Calculated properties

1. NiCu<sub>5</sub>Al<sub>4</sub> (space group P3m1, no. 156), Si substitutional on Al (SiAl) (site 1 of 4), with 3.57% silicon: r²SCAN (remark: doubtful: differences from other cells or methods may come from unequal k-meshes, smearings or other settings) DOS within ~0.4 eV of E<sub>F</sub> 0.440 states/eV per atom
2. Hf4MoPd3 (space group P4/mmm): rev-vdW-DF2 DOS within ~0.4 eV of E<sub>F</sub> 0.860 states/eV per atom
3. Ir<sub>2</sub>AuZn<sub>4</sub> (space group Cmmm, no. 65): HSE12 DOS within ~0.4 eV of E<sub>F</sub> 0.204 states/eV per atom
4. hexagonal Laves phase Be<sub>2</sub>W, neutral vacant Be site (VBe) (site 2 of 2), 36-atom host supercell: rSCAN DOS within ~0.4 eV of E<sub>F</sub> 0.252 states/eV per atom
5. MnCu<sub>4</sub>ZnAl<sub>2</sub> (space group P4/mmm, no. 123), Cd substitutional on Al (CdAl) (next to 8 Cu and 4 Mn), 1/8 substitution: PBEsol DOS within ~0.4 eV of E<sub>F</sub> 0.390 states/eV per atom, DOS spin polarization near E<sub>F</sub> -24.00 %, M<sub>tot</sub> per cell 13.07 μB, max. atomic spin moment m<sub>s</sub> 3.275 μB
6. Sc5Si3 (space group P63/mcm): rVV10 DOS within ~0.4 eV of E<sub>F</sub> 0.698 states/eV per atom
7. Sc<sub>10</sub>Ga<sub>3</sub>As<sub>3</sub> (space group P-62m, no. 189), Si substitutional on Ga (SiGa), 1/6 substitution: LDA DOS within ~0.4 eV of E<sub>F</sub> 0.780 states/eV per atom
8. Rh<sub>2</sub>Ga<sub>2</sub>Ge (space group P-3m1, no. 164), neutral H in an interstitial position (H<sub>i</sub>), 30-atom host supercell: PBEsol DOS within ~0.4 eV of E<sub>F</sub> 0.460 states/eV per atom
9. HfNiSi2 (space group P4/nmm), Zn substituting for Ni, 1 in 8: HISS DOS within ~0.4 eV of E<sub>F</sub> 0.385 states/eV per atom
10. Ta<sub>5</sub>NbW (space group Cm, no. 8): r²SCAN DOS within ~0.4 eV of E<sub>F</sub> 1.103 states/eV per atom, ΔH<sub>mix</sub> relative to Ta<sub>6</sub>W (C2/m) and Nb<sub>6</sub>W (C2/m) -5.909 meV per atom
11. La<sub>2</sub>FeNiGe<sub>4</sub> (space group Amm2, no. 38): PBEsol DOS within ~0.4 eV of E<sub>F</sub> 0.731 states/eV per atom, DOS spin polarization near E<sub>F</sub> -23.62 %, max. atomic spin moment m<sub>s</sub> 0.792 μB
12. CuAl7 (space group P4/mmm): PBEsol DOS within ~0.4 eV of E<sub>F</sub> 0.370 states/eV per atom